gamma-trititanium pentoxide
functional: PBEsol+DMFT
maximum dynamically screened moment of a d shell in the paramagnetic state: 0.411 μB
largest instantaneous d-electron local moment: 1.327 μB
quasiparticle mass enhancement: 1.550

Ge7S5SeTe in R3m
functional: MACE-MPA-0 (machine-learned potential)
remark: without LO-TO splitting
highest-frequency Γ mode without LO–TO splitting: 262 1/cm

Zr$_{2}$TiS$_{2}$Se$_{4}$ in P3m1
functional: rMS-RPBEl
remark: doubtful: the gap is so narrow that the bands may be crossed or inverted
calculated band gap: 0.12 eV

InAlPAs in Pmm2
functional: PBEsol
hole effective mass m$_{h}$* harmonically averaged over directions: 0.180 m_e

ZrRuFeSn in F$\bar{4}$3m
functional: optPBE-vdW
C44: 91.56 GPa
Poisson's ratio (Hill): 0.278
longitudinal wave speed c$_{L}$ in a polycrystal: 5.665 km s⁻¹
transverse sound velocity v$_{t}$ of the polycrystalline aggregate: 3.141 km s⁻¹
Θ$_{D}$ (elastic): 410.9 K

C$_{6}$H$_{6}$IP in P2$_{1}$/m, 1 GPa
functional: HSE06+BSE
ground-state direct-exciton binding energy: 1.151 eV
lowest bright exciton energy: 2.719 eV

Sc$_{5}$HfMn$_{4}$ in P4/mmm
functional: HSE06
density of states N(E) averaged over approximately E$_{F}$ ± 0.2 eV: 0.718 states/eV per atom
electron spin polarization in an energy window around E$_{F}$: -15.25 %
highest spin magnetic moment among all atomic sites: 4.436 μB

SrCa$_{2}$Te$_{3}$ in C2/c
functional: PBEsol
remark: doubtful
electron effective mass: 0.34 m_e

Pt$_{2}$Cu$_{3}$Au$_{3}$ in P2/m
functional: PBEsol
formation energy: -0.04 eV atom⁻¹

Hg$_{3}$GeO$_{4}$ in P1
functional: MACE-MPA-0+D3(BJ) (machine-learned potential)
frequency of the lowest Γ-point optical mode (negative values denote imaginary frequencies): 36.53 1/cm

RuNi$_{3}$Cu$_{4}$ in P$\bar{4}$m2
functional: PBEsol
magnetic moment: 0.27 μB per atom

MgScPt4Si2 in Amm2
functional: PET-OMAD-S (machine-learned potential)
remark: without LO-TO splitting
highest-frequency Γ mode without LO–TO splitting: 413 1/cm

Sn$_{5}$STe$_{4}$ in R$\bar{3}$m, biaxially strained by -1% in the (10$\bar{1}$0) plane
functional: r²SCAN
energy relative to the unstrained structure: 1.565 meV per atom
half-trace of the in-plane stress tensor (compression negative): -0.811 GPa

Y4Rh2Co2BC in I4/mmm
functional: PBEsol
density of states N(E) averaged over approximately E$_{F}$ ± 0.2 eV: 0.777 states/eV per atom
electron spin polarization in an energy window around E$_{F}$: -9.92 %
highest spin magnetic moment among all atomic sites: 0.299 μB

CdHfF$_{6}$ in P4/mmm
functional: SevenNet-0+D3(BJ) (machine-learned potential)
formation energy: -2.93 eV atom⁻¹

MgPbZn$_{2}$Te$_{4}$ in Amm2
functional: ωB97X
calculated band gap: 4.58 eV